Computed values

compound & space group & method & mean interatomic distance between iodine and its 2 nearest neighbouring atoms [Å] & mean interatomic distance between bromine and its 2 nearest neighbouring atoms [Å] \\
\hline
K$_{2}$C$_{4}$N$_{4}$IBr & C2/m & r2SCAN & 2.267 & 2.110 \\